Calculated properties

Crystal & Space group & Case & Functional & Remark & Result \\
\hline
PbMg3SeTe3 & P3m1 & - & LDA & - & calculated smallest direct gap 1.579 eV \\
ScAgS2 & C2 & - & LDA & - & mean electron effective mass 0.75 electron masses \\
Hf2VCN2 & Imm2 & - & rMS-RPBEl & not the ground state; doubtful: it includes the strain energy of another functional's geometry & formation energy -1.2 eV per atom \\
half-Heusler HfRhAs & - & - & MS2 & - & hole mass (harmonic mean over directions) 0.264 m_e \\
K3Na2AgTe3 & Amm2, #38 & - & SevenNet-l3i5 (machine-learned potential) & doubtful: the cell and its end members may not have kept one structure & energy of mixing from KNaTe and KAgTe in the P-62m structure 3.887 meV/atom \\
InGaO3 II & - & +0.75% shear deformation between [0001] and [11-20] & PBEsol & - & lowest optical phonon at the zone centre (negative if imaginary) 82.78 cm⁻¹; mean electronic relative permittivity 4.606; long-wavelength refractive index (mean over directions) 2.146 \\
Ti2MoC2Si & P63mc, #186 & - & WC & - & density of states within about 0.4 eV of the Fermi level 0.381 states/eV per atom \\
TiAg2In4 & P4/mmm & - & PBEsol & without LO-TO splitting & highest zone-center phonon frequency 203 cm⁻¹ \\
Be3ZnSe4 & P-43m, #215 & pressurized to 8 GPa & LDA & - & calculated smallest direct gap 2.324 eV \\
Ti2TaAl3 & P2/m, #10 & - & MS1 & - & density of states within about 0.2 eV of the Fermi level 0.626 states/eV per atom \\
Zr5TiO6 & P-6, #174 & - & HSE06 & - & formation energy -2.8 eV per atom \\
Zn3WN4 & I-42m, #121 & - & PET-OMAD-S (machine-learned potential) & without LO-TO splitting & highest zone-center phonon frequency 880 cm⁻¹ \\
ordered Hg0.6Zn0.4Te & Imm2, #44 & - & PET-MAD-S 1.6 (machine-learned potential) & - & volume 32 Å³ per atom \\
CaAuSi & P4/nmm & - & r2SCAN & - & formation energy -0.5 eV per atom \\
CuPd5As & P4/mmm, #123 & - & SevenNet-0 (machine-learned potential) & - & elastic constant C44 53.03 GPa; Poisson's ratio (Hill average) 0.376; longitudinal speed of sound in a polycrystal 4.474 km/s; transverse speed of sound in a polycrystal 1.995 km/s; elastic Debye temperature 267.6 K \\
KSbTe2 & R3m, #160 & - & HSE06 & - & calculated smallest direct gap 1.687 eV \\
Sn3Si11 & R3m, #160 & cell parameters taken from Ge3Si11 & HSE06 & doubtful & calculated smallest direct gap 0.924 eV \\
chalcopyrite CdSnAs2 & I-42d, #122 & - & LDA & - & lowest optical phonon at the zone centre (negative if imaginary) 43.66 cm⁻¹ \\
Ga2Al2BP5 & R3m, #160 & - & PET-OMAD-S (machine-learned potential) & - & shear modulus (Hill average) 48.18 GPa; Young's modulus (Hill average) 122.5 GPa; elastic constant C11 154.0 GPa; elastic constant C12 57.07 GPa; elastic constant C13 47.85 GPa; elastic constant C33 191.6 GPa \\
Ca2Pd2Sn & Immm & - & HSE06 & without LO-TO splitting & highest zone-center phonon frequency 194 cm⁻¹ \\
Na2HPS4 & P1, #1 & - & PET-MAD-S 1.6 (machine-learned potential) & - & lowest optical phonon at the zone centre (negative if imaginary) 68.38 cm⁻¹ \\
ordered Cd0.75Zn0.25S & P-43m, #215 & pressurized to 6 GPa & r2SCAN & - & volume 22 Å³ per atom \\
Cd4HgZnS6 & P3m1, #156 & - & MACE-MPA-0 (machine-learned potential) & - & bulk modulus 52 GPa \\
Ti4Ir3PtGe4 & P-43m, #215 & - & HSE06 & doubtful: it includes the strain energy of another functional's geometry & formation energy -0.8 eV per atom \\